First-principles data

[GGA-PBEsol] Ta36Al54C10 (amorphous), structure obtained by quenching the liquid (remark: a learned potential made the glass): shortest C–C distance = 2.68 Å, shortest C–Ta distance = 2.03 Å, shortest C–Al distance = 1.96 Å, shortest Ta–Ta distance = 2.59 Å, shortest Ta–Al distance = 2.54 Å, shortest Al–Al distance = 2.42 Å